When Cl at a vacancy trap on the Ti sublattice of hexagonal Ti2AlC in No. 194 (Cl–Ti coordination number 3, V_Ti rearranged to V_Al + Al_Ti) is calculated with RPBE on rescaled r²SCAN geometries (remark: not checked against measurements; the lone vacancy reconstructs, with one Al atom moved from its own site to a site of Ti), the interstitial Cl–vacancy binding energy without zero-point correction (positive = attractive) is 3.45 eV and the Cl–vacancy binding energy (relative to interstitial Cl, positive for attraction, with r2SCAN ZPE correction) is 3.47 eV. When Cl at a vacancy trap on the Ti sublattice of cubic RuTi in No. 221 (Cl adjacent to 8 Ru and 5 Ti) is calculated with RPBE on rescaled r²SCAN geometries (remark: not checked against measurements), the interstitial Cl–vacancy binding energy without zero-point correction (positive = attractive) is 3.77 eV and the Cl–vacancy binding energy (relative to interstitial Cl, positive for attraction, with r2SCAN ZPE correction) is 3.81 eV.